Simulation summary

With HSE06, we obtain for N replacing O (N_O) in monoclinic zirconium oxide (charge +2, spin 1/2, on the O site with 3 Zr at a mean 2.09 Å, about C1 symmetry, nucleus: Zr with 6 O at 2.06 to 2.27 Å and 1 N at 2.26 Å, 2.26 Å from the atom with the most spin) (remark: the isotropic part is numerically unsure by about 3 MHz; the isotropic part lacks core polarization) an isotropic ⁹¹Zr hyperfine coupling a of 9.01 MHz.